Formula & Space group & Functional & Result \\
\hline
SrGa2Se4 & Cccm & r2SCAN+rVV10 & nearest-neighbour bond length d(Ga–Se) 2.40 Å; nearest-neighbour bond length d(Sr–Se) 3.22 Å \\
silver iridium fluoride Ag6IrF12 & #148 & r²SCAN & nearest-neighbour bond length d(Ir–F) 1.94 Å; nearest-neighbour bond length d(Ag–F) 2.18 Å \\
Mn-Ga-Al compound MnGaAl3 & #74 & r²SCAN & Al–Al nearest-neighbor distance 2.47 Å; nearest-neighbour bond length d(Mn–Al) 2.48 Å; nearest-neighbour bond length d(Mn–Ga) 2.49 Å \\
CdZn4Se4S & Imm2 & r²SCAN & nearest-neighbour bond length d(Zn–S) 2.33 Å; nearest-neighbour bond length d(Zn–Se) 2.45 Å; nearest-neighbour bond length d(Cd–S) 2.54 Å \\
La2Cu(SeO3)4 & #14 & r²SCAN & nearest-neighbour bond length d(Se–O) 1.68 Å; nearest-neighbour bond length d(Cu–O) 1.91 Å; nearest-neighbour bond length d(La–O) 2.49 Å \\
Ba2GaSbS5 & #62 & r2SCAN+rVV10 & nearest-neighbour bond length d(Ga–S) 2.21 Å; nearest-neighbour bond length d(Sb–S) 2.44 Å; nearest-neighbour bond length d(Ba–S) 3.24 Å \\
magnesium cadmium selenide Mg2Cd3Se5 & #119 & r2SCAN+rVV10 & nearest-neighbour bond length d(Mg–Se) 2.57 Å; nearest-neighbour bond length d(Cd–Se) 2.64 Å \\
HfTe3O8 & #206 & r²SCAN & nearest-neighbour bond length d(Te–O) 1.87 Å; nearest-neighbour bond length d(Hf–O) 2.07 Å \\